Calculated properties

monoclinic BaAg₂GeSe₃S (space group Cm), biaxially strained by -1.5% in the (010) plane by optB88-vdW (remark: doubtful: the gap is so narrow that the bands may be crossed or inverted) → calculated smallest direct gap 0.739 eV
rhombohedral CdPbCl₆ (space group R3̄) by r2SCAN → shear modulus (Hill average) 13.66 GPa, Young's modulus (Hill average) 34.61 GPa, elastic constant C11 38.14 GPa, elastic constant C12 12.03 GPa, elastic constant C13 19.44 GPa
tetragonal Fe₂AgIn₃ (space group P4/mmm) by PBEsol → lowest optical phonon at the zone centre (negative if imaginary) 55.28 cm⁻¹
tetragonal LaNiSi (space group I4₁md), cell parameters taken from SmNiSi by PBEsol → density of states within about 0.2 eV of the Fermi level 0.731 states/eV per atom
Ruddlesden–Popper K₂SrTa₂O₇, under uniaxial strain of -1% in the [110] direction by DD-RSH-CAM → calculated smallest direct gap 5.760 eV
tetragonal Rb₂ZnSnTe₄ (space group I4̄2m), under uniaxial strain of -1% in the [001] direction by HSE06 → volume 36.1 Å³/atom
rhombohedral Sc₅Hf₃N₈ (space group R3̄m) by r2SCAN → formation energy -2.16 eV/atom
hexagonal EuPd₅ (space group P6/mmm) by PET-OMat-S (machine-learned potential) → lowest optical phonon at the zone centre (negative if imaginary) 43.13 cm⁻¹
trigonal HfMo₂O₈ (space group P3̄m1) by rVV10 (remark: doubtful: it relaxed to a cell whose proportions differ from the given one's by over 8%) → elastic constant C44 -28.76 GPa
tetragonal BaPtHgGa₂ (space group I4̄m2) by r2SCAN → density 9.600 g/cm³, mean distance to the nearest neighbour 2.831 Å, lattice constant a 4.743 Å, mean distance from the Hg site to its 4 nearest neighbours 2.661 Å
monoclinic Sn₃Se₄ (space group P2₁/c) by r2SCAN → density of states within about 0.4 eV of the Fermi level 0.274 states/eV per atom
trigonal SrRhGaO₆ (space group P312) by PBEsol+DMFT → calculated band gap 0.00 eV
rhombohedral Mo₂SnC (space group R3m) by PBEsol → volume 14.4 Å³/atom
trigonal RuCoPt₂Al₆ (space group P3m1) by HSE06 → lowest optical phonon at the zone centre (negative if imaginary) 69.94 cm⁻¹
In2ZrF6 (space group P-31m), at 3 GPa by rev-vdW-DF2 → volume 17.5 Å³/atom
triclinic C₁₈H₂₄N₂O₄ (space group P1̄), under 1 GPa by LDA (remark: doubtful) → mean electron effective mass 1.12 m_e